DFT results

Ca5Mg3 [Cmmm]
functional: r2SCAN
bulk modulus: 23 GPa

rhombohedral Al6 Cu1 Ga12 [R$\bar{3}$]
functional: r2SCAN
number of 3d electrons per copper atom in filled states: 9.7
Cu 3d-band center vs. E$_{F}$ (occupied states): -3.70 eV
number of 4s electrons per gallium atom in filled states: 1.1
Ga 4s-band center vs. E$_{F}$ (occupied states): -5.87 eV
number of 4p electrons per gallium atom in filled states: 2.0
Ga 4p-band center vs. E$_{F}$ (occupied states): -3.86 eV